DFT results

At the r²SCAN+rVV10 level, a neutral Te atom on Ge's site in (2×1) phase of Cl-covered Ge(001) (1.28 nm² cell) (remark: this method missed its lab check) shows a segregation energy from the ninth atomic layer to the top atomic layer, with that site's Cl released to the gas as ½ Cl₂, negative if favourable of -0.33 eV.